formula, functional, remark, result
"glassy C-Si-B (32 at.% Si and 10 at.% B, balance C, mass density 2.629 g cm⁻³)", r2SCAN+rVV10, a learned potential made the glass, harmonic heat capacity (100 K) 0.162 J/(g K); harmonic heat capacity (150 K) 0.337 J/(g K); harmonic heat capacity (200 K) 0.509 J/(g K); harmonic heat capacity (250 K) 0.663 J/(g K); harmonic heat capacity (300 K) 0.792 J/(g K); harmonic heat capacity (400 K) 0.985 J/(g K)
"glassy aluminum silicon oxynitride (Si/(Al+Si) = 0.3, N/(N+O) = 0.25)", r2SCAN+rVV10, a learned potential made the glass, harmonic heat capacity (100 K) 0.211 J/(g K); harmonic heat capacity (150 K) 0.378 J/(g K); harmonic heat capacity (200 K) 0.529 J/(g K); harmonic heat capacity (250 K) 0.655 J/(g K); harmonic heat capacity (300 K) 0.757 J/(g K); harmonic heat capacity (400 K) 0.904 J/(g K)
"glassy aluminum zirconium oxynitride (Zr/(Al+Zr) = 0.06, N/(N+O) = 0.12)", r2SCAN+rVV10, a learned potential made the glass, harmonic heat capacity (500 K) 0.947 J/(g K); harmonic heat capacity (600 K) 0.997 J/(g K)
amorphous Si62Al31B7 oxide, r2SCAN+rVV10, a learned potential made the glass, harmonic heat capacity (100 K) 0.268 J/(g K); harmonic heat capacity (150 K) 0.422 J/(g K); harmonic heat capacity (200 K) 0.554 J/(g K); harmonic heat capacity (250 K) 0.665 J/(g K); harmonic heat capacity (300 K) 0.758 J/(g K); harmonic heat capacity (400 K) 0.899 J/(g K)
amorphous Zn40B24Ge18Si18 oxide, r2SCAN+rVV10, a learned potential made the glass, harmonic heat capacity (100 K) 0.250 J/(g K); harmonic heat capacity (150 K) 0.361 J/(g K); harmonic heat capacity (200 K) 0.450 J/(g K); harmonic heat capacity (250 K) 0.521 J/(g K); harmonic heat capacity (300 K) 0.579 J/(g K); harmonic heat capacity (400 K) 0.664 J/(g K)
amorphous As50Sb17Te33, r2SCAN+rVV10, a learned potential made the glass, harmonic heat capacity (100 K) 0.190 J/(g K); harmonic heat capacity (150 K) 0.218 J/(g K); harmonic heat capacity (200 K) 0.230 J/(g K); harmonic heat capacity (250 K) 0.236 J/(g K); harmonic heat capacity (300 K) 0.240 J/(g K); harmonic heat capacity (400 K) 0.244 J/(g K)
glassy Ge0.2Te0.32Se0.48, r2SCAN+rVV10, a learned potential made the glass, harmonic heat capacity (100 K) 0.195 J/(g K); harmonic heat capacity (150 K) 0.227 J/(g K); harmonic heat capacity (200 K) 0.242 J/(g K); harmonic heat capacity (250 K) 0.251 J/(g K); harmonic heat capacity (300 K) 0.256 J/(g K); harmonic heat capacity (400 K) 0.261 J/(g K)
glassy hafnium zirconium oxide (Zr/(Hf+Zr) = 0.15), r2SCAN+rVV10, a learned potential made the glass, harmonic heat capacity (100 K) 0.119 J/(g K); harmonic heat capacity (150 K) 0.179 J/(g K); harmonic heat capacity (200 K) 0.226 J/(g K); harmonic heat capacity (250 K) 0.262 J/(g K); harmonic heat capacity (300 K) 0.287 J/(g K); harmonic heat capacity (400 K) 0.320 J/(g K)
glassy Ge0.05Te0.89Se0.06, r2SCAN+rVV10, a learned potential made the glass, harmonic heat capacity (500 K) 0.203 J/(g K); harmonic heat capacity (600 K) 0.203 J/(g K)
melt-quenched amorphous Co0.66Fe0.07B0.27, r2SCAN meta-GGA, a learned potential made the glass, harmonic heat capacity (100 K) 0.219 J/(g K); harmonic heat capacity (150 K) 0.320 J/(g K); harmonic heat capacity (200 K) 0.385 J/(g K); harmonic heat capacity (250 K) 0.427 J/(g K); harmonic heat capacity (300 K) 0.456 J/(g K); harmonic heat capacity (400 K) 0.491 J/(g K)
glassy Al0.6Sr0.4O1.3, r2SCAN+rVV10, a learned potential made the glass, harmonic heat capacity (100 K) 0.242 J/(g K); harmonic heat capacity (150 K) 0.355 J/(g K); harmonic heat capacity (200 K) 0.445 J/(g K); harmonic heat capacity (250 K) 0.516 J/(g K); harmonic heat capacity (300 K) 0.571 J/(g K); harmonic heat capacity (400 K) 0.645 J/(g K)
glassy Si0.44Se0.56, r2SCAN+rVV10, a learned potential made the glass, harmonic heat capacity (100 K) 0.230 J/(g K); harmonic heat capacity (150 K) 0.295 J/(g K); harmonic heat capacity (200 K) 0.339 J/(g K); harmonic heat capacity (250 K) 0.367 J/(g K); harmonic heat capacity (300 K) 0.386 J/(g K); harmonic heat capacity (400 K) 0.408 J/(g K)